m-hafnium oxide, $\mathrm{Si_{Hf}}$–$\mathrm{Cu_{i}}$ complex, charge +2, spin 1/2, about C1 symmetry, nucleus: O with 1 Cu at 1.95 Å and 3 Hf at 2.13 to 2.27 Å, 1.95 Å from the atom with the most spin | HSE06 | p-projected spin magnetization within the atom's PAW sphere: 0.067 electrons
ordered Hf$_{0.5}$Zr$_{0.5}$O$_{2}$ (Pc), $\mathrm{Co_{Hf}}$, polar orthorhombic phase, Hf and Zr in alternate (001) planes, charge -1, spin 2, about C1 symmetry, nucleus: O with 1 Co at 1.86 Å, 1 Hf at 2.19 Å and 1 Zr at 2.23 Å, 1.86 Å from the atom with the most spin | HSE06 | p-projected spin magnetization within the atom's PAW sphere: 0.225 electrons
wurtzite GaN (P63mc), Mo on Ga's site, charge +1, spin 1, about C3v symmetry, nucleus: N with 1 Mo at 1.97 Å and 3 Ga at 1.98 to 1.99 Å, 1.97 Å from the atom with the most spin, mean of 3 alike | HSE06 | p-projected spin magnetization within the atom's PAW sphere: 0.005 electrons
monoclinic gallium oxide, $\mathrm{Ca_{Ga}}$–$\mathrm{V_{Ga}}$ complex, charge -1, spin 1/2, on the Ga site with 4 O at a mean 1.84 Å and the Ga site with 6 O at a mean 2.00 Å, about C1 symmetry, nucleus: O with 3 Ga at 1.83 to 1.95 Å, 2.56 Å from the atom with the most spin | HSE06 | p-projected spin magnetization within the atom's PAW sphere: 0.009 electrons
bixbyite indium oxide (Ia$\bar{3}$), $\mathrm{Rh_{In}}$, charge +2, spin 1, on the In site with 6 O at a mean 2.18 Å, about Ci symmetry, nucleus: O with 4 In at 2.10 to 2.29 Å, 3.99 Å from the atom with the most spin, mean of 2 alike | HSE06 | p-projected spin magnetization within the atom's PAW sphere: 0.028 electrons
alpha-quartz silica (P3$_{2}$21), $\mathrm{P_{Si}}$–$\mathrm{Sn_{Si}}$ complex, charge 0, spin 1/2, about C1 symmetry, nucleus: O with 1 Si at 1.59 Å and 1 Sn at 1.96 Å, 1.96 Å from the atom with the most spin | HSE06 | p-projected spin magnetization within the atom's PAW sphere: 0.040 electrons
monoclinic ZrO2 (P21/c), N on O's site next to Sr on Zr's site, charge +2, spin 1/2, on the O site with 3 Zr at a mean 2.09 Å, about C1 symmetry, nucleus: O with 1 N at 1.36 Å and 3 Zr at 2.26 to 2.42 Å, 1.36 Å from the atom with the most spin | HSE06 | p-projected spin magnetization within the atom's PAW sphere: 0.084 electrons
hexagonal boron nitride, $\mathrm{C_{B}}$–$\mathrm{N_{B}}$ complex, at the measured lattice, charge 0, spin 1/2, about C1 symmetry, nucleus: N with 2 N at 1.40 to 1.41 Å, part of the defect and with the most spin | HSE06 | p-projected spin magnetization within the atom's PAW sphere: 0.499 electrons
α-alumina, $\mathrm{Si_{Al}}$–$\mathrm{Zn_{Al}}$ complex, charge +1, spin 1/2, about C1 symmetry, nucleus: O with 3 Al at 1.87 to 1.94 Å and 1 Zn at 2.06 Å, 2.56 Å from the atom with the most spin | HSE06 | p-projected spin magnetization within the atom's PAW sphere: 0.177 electrons
MgO (magnesium oxide), $\mathrm{B_{Mg}}$–$\mathrm{V_{Mg}}$ complex, charge 0, spin 1/2, about Cs symmetry, nucleus: O with 6 Mg at 2.08 to 2.14 Å, 2.95 Å from the atom with the most spin, mean of 2 alike | HSE06 (remark: HSE06, which gave the structure, may spread the hole too far) | p-projected spin magnetization within the atom's PAW sphere: 0.028 electrons
tetragonal strontium titanate (I4/mcm), $\mathrm{Cd_{Ti}}$, charge -1, spin 1/2, about C1 symmetry, nucleus: O with 2 Ti at 2.02 to 2.09 Å, 1 O at 2.24 Å and 2 Sr at 2.64 to 2.80 Å, with the most spin | HSE06 (remark: this charge is never the stable one; some of the distortion may be the host's own) | p-projected spin magnetization within the atom's PAW sphere: 0.424 electrons
GaP (gallium phosphide), $\mathrm{Cd_{Ga}}$–$\mathrm{O_{P}}$ complex, charge -1, spin 1/2, about C3v symmetry, nucleus: O with 3 Ga at 2.05 Å and 1 Cd at 2.43 Å, part of the defect, 2.05 Å from the atom with the most spin | HSE06 (remark: this charge is never the stable one; probably depends on the cell's size) | p-projected spin magnetization within the atom's PAW sphere: -0.024 electrons
rutile (titanium dioxide), $\mathrm{Mg_{Ti}}$–$\mathrm{H_{i}}$ complex, charge 0, spin 1/2, about C1 symmetry, nucleus: O with 3 Ti at 1.93 to 1.98 Å, 2.69 Å from the atom with the most spin | HSE06 (remark: this charge is never the stable one) | p-projected spin magnetization within the atom's PAW sphere: 0.019 electrons
ZrSiO4 (I41/amd), vacancy of Si, charge 0, spin 1, about C1 symmetry, nucleus: O with 1 O at 1.20 Å, part of the defect and with the most spin | HSE06 (remark: a lower, rearranged state exists; the state is in doubt) | p-projected spin magnetization within the atom's PAW sphere: 0.890 electrons
C-type yttrium oxide, $\mathrm{Ge_{Y}}$–$\mathrm{N_{O}}$ complex, charge +3, spin 1/2, on the Y site with 6 O at a mean 2.28 Å, about C1 symmetry, nucleus: O with 1 Ge at 1.93 Å and 3 Y at 2.35 to 2.40 Å, 2.93 Å from the atom with the most spin | HSE06 | p-projected spin magnetization within the atom's PAW sphere: 0.010 electrons
wurtzite AlN (P63mc), Mg on Al's site next to Mg on Al's site, charge -1, spin 1/2, about Cs symmetry, nucleus: N with 3 Al at 1.85 to 1.87 Å and 1 Mg at 2.06 Å, 3.12 Å from the atom with the most spin | HSE06 | p-projected spin magnetization within the atom's PAW sphere: 0.057 electrons
HfSiO$_{4}$ (hafnium silicate) (I4$_{1}$/amd), $\mathrm{La_{Hf}}$, charge 0, spin 1/2, about C1 symmetry, nucleus: O with 1 Si at 1.66 Å and 2 Hf at 2.18 to 2.29 Å, 2.25 Å from the atom with the most spin | HSE06 (remark: the defect's images may have set the spin's place) | p-projected spin magnetization within the atom's PAW sphere: 0.288 electrons
alpha-quartz germanium dioxide, $\mathrm{Al_{Ge}}$–$\mathrm{P_{Ge}}$ complex, charge +1, spin 1/2, about C1 symmetry, nucleus: O with 1 Ge at 1.83 Å and 1 Al at 1.85 Å, with the most spin | HSE06 (remark: HSE06, which gave the structure, may spread the hole too far) | p-projected spin magnetization within the atom's PAW sphere: 0.646 electrons
ZnO (zinc oxide), $\mathrm{Ag_{Zn}}$–$\mathrm{Al_{Zn}}$ complex, charge +1, spin 1/2, about C1 symmetry, nucleus: O with 3 Zn at 1.95 to 1.97 Å and 1 Ag at 2.10 Å, 2.1 Å from the atom with the most spin | HSE06 | p-projected spin magnetization within the atom's PAW sphere: 0.127 electrons
beta-silicon nitride, $\mathrm{Pd_{Si}}$, charge -3, spin 1/2, about C1 symmetry, nucleus: N with 3 Si at 1.72 to 1.77 Å, 3.14 Å from the atom with the most spin | HSE06 | p-projected spin magnetization within the atom's PAW sphere: 0.011 electrons
sinoite (disilicon dinitride oxide), $\mathrm{B_{Si}}$–$\mathrm{O_{N}}$ complex, charge -1, spin 1/2, about C1 symmetry, nucleus: N with 1 B at 1.54 Å and 2 Si at 1.69 to 1.71 Å, 1.54 Å from the atom with the most spin | HSE06 (remark: this charge is never the stable one) | p-projected spin magnetization within the atom's PAW sphere: 0.020 electrons